Calculated properties

Al/Sc-terminated Al$_{3}$Sc(111) with adsorbed ScCl$_{3}$ by optB88-vdW//rev-vdW-DF2 (remark: the same calculation in rev-vdW-DF2 missed its lab check on binding energies) → harmonic Gibbs free energy of adsorption at 10 Pa and 200 °C -1.69 eV, harmonic Gibbs free energy of adsorption at 10 Pa and 300 °C -1.42 eV, harmonic Gibbs free energy of adsorption at 10 Pa and 400 °C -1.16 eV
gas-phase reaction Cu(iPr-amd) → Cu + iPr-amd, iPr-amd: N,N'-diisopropylacetamidinato by a collision-limit estimate on r2SCAN-D4//PBE0-D3(BJ) (remark: not checked against measurements) → upper limit of log10 k∞ (k∞ in s⁻¹) at 200 °C -11.9, upper limit of log10 k∞ (k∞ in s⁻¹) at 300 °C -6.9, upper limit of log10 k∞ (k∞ in s⁻¹) at 400 °C -3.3
amorphous InGaZnO4, O atom (bonded to 2 Ga and 1 Zn; 2.67 Å from the defect) at an O vacancy holding one H (charge -1; as H on metal; the missing O was bonded to 1 Ga and 2 Zn; nearest metals Zn at 1.9 Å, Ga at 2.0 Å, Zn at 2.1 Å, Ga at 2.6 Å and Zn at 2.9 Å) by HSE06 on r2SCAN geometries (remark: such values missed their lab check; a learned potential made the glass; metals trap two of the electrons, and in HSE06 such forms are almost never as stable as charge +1; includes a lasting rearrangement of the glass) → C_Q (e²qQ/h) of ¹⁷O 4.72 MHz
solid Al(iPr-guan)3, hypothetical molecular crystal isostructural with its indium counterpart, space group P-1, 2 formula units per primitive cell by PBE0-D4//rev-vdW-DF2 (remark: the same calculation in rev-vdW-DF2 missed its lab check on differences between like compounds; melting and decomposition are ignored; this method overstates metal-organics' vapor pressures, on average over tenfold) → decimal logarithm of the saturated vapour pressure in Pa at 25 °C -3.2, decimal logarithm of the saturated vapour pressure in Pa at 200 °C 4.3, decimal logarithm of the saturated vapour pressure in Pa at 250 °C 5.5, decimal logarithm of the saturated vapour pressure in Pa at 300 °C 6.5, equilibrium sublimation temperature at p = 1 Torr 404 K